Ba2AsP7 (P1, #1) / SOGGA11-X / calculated energy gap: 2.71 eV
InNiBa (P-6m2, #187) / PET-OMat-S (machine-learned potential) / ΔH_f: -0.15 eV per atom
scandium oxyfluoride (ScOF) (Pnma, #62) / HSE06 / calculated lowest direct bandgap: 7.101 eV
zirconium trisulfide (ZrS3) (P21/m, #11), -1.5% uniaxial strain along [010] / HSE06+D3(BJ) (remark: without LO-TO splitting) / top zone-centre optical mode: 555 cm^-1 [lab value: unstrained ZrS3 (P21/m): highest zone-centre phonon 527 cm⁻¹ (298 K, Ag mode, Raman)]
Cu2AgB (R3m) / PET-OMat-S (machine-learned potential) / elastic tensor component C44: 36.11 GPa / Poisson's ratio ν_H in the Hill approximation: 0.414 / isotropic aggregate V_P: 4.199 km s⁻¹ / polycrystalline transverse sound velocity: 1.608 km s⁻¹ / Debye temperature from elastic constants: 235.4 K
tungsten triselenide (WSe3) (Pm-3m, #221), +0.8% biaxial strain in the (001) plane / GFN1-xTB (tight binding) / atomic volume: 29.8 A^3/atom
Mg2Pt3Si (R-3m), on the lattice of Mg2Ni3Si / r2SCAN / calculated energy gap: 0.00 eV
MgZnS2 (I-42d) / LDA / calculated energy gap: 2.48 eV
HgCdMg2Se4 (Pm, #6), +0.5% biaxial strain in the (100) plane / r2SCAN / distance from Hg to its farthest first-shell neighbor: 3.192 angstrom / lattice strain Δd/d_0 of the (100) planes: -0.424 %
Hg5S3Se2 (R3m) / Stillinger-Weber (force field) / lowest Γ-point phonon frequency excluding acoustic modes (imaginary reported as negative): 28.76 cm^-1
vanadium diselenide (VSe2) (R3m, #160) / MGGAC / magnetic moment per atom: 0.33 μ_B/atom
PtRhAl2 (I-4m2) / PBEsol / atomic volume: 14.0 A^3/atom
MgAl2GeN4 (I-42m) / PBEsol / elastic tensor component C33: 234.7 GPa / elastic tensor component C44: 156.0 GPa / Poisson's ratio ν_H in the Hill approximation: 0.268 / isotropic aggregate V_P: 8.995 km s⁻¹ / polycrystalline transverse sound velocity: 5.062 km s⁻¹ / Debye temperature from elastic constants: 751.9 K
indium oxyfluoride (InOF) (P21/c, #14) / DD-RSH-CAM+SOC / calculated energy gap: 4.31 eV
Ga2In3As5 (R3m, #160), -1.5% biaxial strain in the (0001) plane / N12 / atomic volume: 25.3 A^3/atom
Be3Mg3Se4Te2 (P3m1, #156) / r2SCAN / conduction-band effective mass: 0.24 m_e
Ga3BP4 (Pmm2, #25) / LDA / conduction-band effective mass: 0.37 m_e
Cu2Ga2STe3 (C2), +1% biaxial strain in the (001) plane / HSE06 / lowest Γ-point phonon frequency excluding acoustic modes (imaginary reported as negative): 61.99 cm^-1
LaLiTe2 (R-3m, #166) / r2SCAN / density ρ: 5.184 g/cc / mean nearest-neighbour distance: 3.158 angstrom / cell length a: 4.567 angstrom / c-axis lattice parameter: 21.33 angstrom / mean La-site bond distance (CN = 6): 3.227 angstrom
Ga2Cu2Se3S (C2, #5), at 3 GPa / r2SCAN / lowest Γ-point phonon frequency excluding acoustic modes (imaginary reported as negative): 64.09 cm^-1
InGa3P3Sb (Pm) / PBEsol+D3(BJ) (remark: doubtful: it includes the strain energy of another functional's geometry) / ΔH_f: -0.16 eV per atom
Pd4Ba4Te3Se (Imm2, #44) / GAM / atomic volume: 30.8 A^3/atom
2H-barium nickelate (P63/mmc, #194) / PBEsol+DMFT / calculated energy gap: 1.96 eV
RhLaSi (P4/nmm, #129) / SCAN / electronic density of states near the Fermi level (within about 0.2 eV): 0.238 states/eV per atom
monoclinic arsenic(III) telluride / r²SCAN+D3(BJ) / calculated energy gap: 0.53 eV [lab value: band gap 1.0 eV (monoclinic, 0 K)]
CuGeSbTe (R3m, #160) / HSE12s / calculated energy gap: 0.00 eV
Mg4IrCu (I422) / PBEsol (remark: without LO-TO splitting) / top zone-centre optical mode: 300 cm^-1
Sc3GaN4 (C2/m, #12) / MACE-MPA-0 (machine-learned potential) / ΔH_f: -1.45 eV per atom
AlAg5 (P4/mmm, #123) / MS-B86bl / electronic density of states near the Fermi level (within about 0.2 eV): 0.285 states/eV per atom
Mg2Si2P2SbAs (P1) / r2SCAN / average bond length from Sb to its 4 closest atoms: 2.668 angstrom
AlInSb2 (P3m1, #156), +3% biaxial strain in the (11-20) plane / PET-MAD-S 1.6 (machine-learned potential) / ΔE vs. the undeformed cell: 15.63 meV/atom / mean in-plane normal stress in the tension-positive convention: 2.560 GPa
FeCo4Mn (P6/mmm), -2.4% uniaxial strain along [0001] / SevenNet-0 (machine-learned potential) / ΔE vs. the undeformed cell: 5.396 meV/atom / longitudinal stress in uniaxial tension (+) or compression (−): -6.532 GPa